{"compound": "hexagonal aluminum nitride", "space_group": "#186", "system": "H_i at the threading screw dislocation (b = c), b = [0001], u = [0001], lowest-energy core of those found, linear defect density 1/(10.0 Å)", "method": "r2SCAN", "distance between H and its closest neighboring atom at the core, charge +1 [Å]": 1.02, "q_Löwdin(H) at the dislocation core, defect charge q = +1 [e]": 0.28, "distance r from the core center, most stable site, charge state +1 [Å]": 1.6, "excess Voronoi volume of its most stable site in the clean dislocation core, for charge state +1 [%]": 9.7}